Q: What does rev-vdW-DF2 with HSE06 band edges give for interstitial Pd in α-Al2O3 (R-3c) (with the pure elements as reservoirs) (remark: a lower state may be missing; not checked against measurements)?
A: The energy of defect formation with the Fermi level at the gap centre is 9.50 eV and the equilibrium charge state for a mid-gap Fermi level is 0.00 e.

Task: estimate the DFT-HSE06 result for interstitial silicon in anatase TiO2 (I41/amd) (with the pure elements as reservoirs) (remark: a lower state may be missing; not checked against measurements).
Answer: energy of defect formation with the Fermi level at the gap centre -7.90 eV, equilibrium charge state for a mid-gap Fermi level 4 e and formation energy (charge +4, Fermi level at VBM) -15.27 eV

Q: What does DFT-HSE06 give for iron substituting for silicon in sinoite (Si2ON2) (with the pure elements as reservoirs) (remark: a hybrid suits this metal reservoir poorly; not checked against measurements)?
A: The energy of defect formation with the Fermi level at the gap centre is 3.38 eV, the equilibrium charge state for a mid-gap Fermi level is -1 e, the formation energy (charge +1, Fermi level at VBM) is 5.36 eV, the formation energy (charge 0, Fermi level at VBM) is 5.56 eV, the formation energy (charge -1, Fermi level at VBM) is 6.67 eV and the formation energy (charge -2, Fermi level at VBM) is 11.32 eV.

Q: What does DFT-HSE06 give for P on Al's site in In3AlAs4 (P-43m) (an ordered alloy, with the pure elements as reservoirs) (remark: not checked against measurements)?
A: The energy of defect formation with the Fermi level at the gap centre is 2.63 eV, the equilibrium charge state for a mid-gap Fermi level is 2 e, the formation energy (charge +2, Fermi level at VBM) is 1.59 eV, the formation energy (charge +1, Fermi level at VBM) is 2.30 eV and the formation energy (charge 0, Fermi level at VBM) is 3.23 eV.

Task: estimate the rev-vdW-DF2 with HSE06 band edges result for yttrium substituting for molybdenum in 2H-MoSe2 (with the pure elements as reservoirs) (remark: not checked against measurements).
Answer: energy of defect formation with the Fermi level at the gap centre -0.08 eV and equilibrium charge state for a mid-gap Fermi level -2 e

Task: estimate the r²SCAN with HSE06 band edges result for interstitial silicon in rutile GeO2 (P42/mnm) (with the pure elements as reservoirs) (remark: a lower state may be missing; an unsure finite-size correction; not checked against measurements).
Answer: energy of defect formation with the Fermi level at the gap centre -1.17 eV and equilibrium charge state for a mid-gap Fermi level 4 e

Q: What does DFT-HSE06 give for niobium substituting for gallium in beta-Ga2O3 (C2/m) (on the 4i site with 6 O neighbours at a mean 2.00 Å, with the pure elements as reservoirs) (remark: a lower state may be missing; a hybrid suits this metal reservoir poorly; not checked against measurements)?
A: The energy of defect formation with the Fermi level at the gap centre is -3.00 eV, the equilibrium charge state for a mid-gap Fermi level is 2 e, the formation energy (charge +2, Fermi level at VBM) is -7.23 eV and the formation energy (charge +1, Fermi level at VBM) is -4.20 eV.

Q: What does rev-vdW-DF2 with HSE06 band edges give for Al on Ta's site in B-Ta2O5 (C2/c) (with the pure elements as reservoirs) (remark: not checked against measurements)?
A: The energy of defect formation with the Fermi level at the gap centre is 2.51 eV and the equilibrium charge state for a mid-gap Fermi level is -2 e.